At the PBEsol, harmonic level, Bi10In13K4 (I-43m, #217) (element: K) shows a minimum PBEsol ω_opt at Γ (< 0 if imaginary) of 16 1/cm, a PBEsol wavenumber of the highest mode at q = 0 with no LO-TO correction of 158 1/cm, a PBEsol frequency of the softest cell-doubling mode (negative values denote imaginary modes) of 8 1/cm, a largest imaginary phonon frequency from PBEsol (shown as negative, 0 if none) of 0 1/cm, a maximum phonon frequency (PBEsol) of 159 1/cm and an average phonon wavenumber in GGA-PBEsol of 79 1/cm. According to PBEsol, harmonic, Ta2BaO6 (P-31m, #162) has a minimum PBEsol ω_opt at Γ (< 0 if imaginary) of 22 1/cm, a PBEsol wavenumber of the highest mode at q = 0 with no LO-TO correction of 758 1/cm, a PBEsol frequency of the softest cell-doubling mode (negative values denote imaginary modes) of 21 1/cm, a largest imaginary phonon frequency from PBEsol (shown as negative, 0 if none) of 0 1/cm, a maximum phonon frequency (PBEsol) of 761 1/cm and an average phonon wavenumber in GGA-PBEsol of 342 1/cm.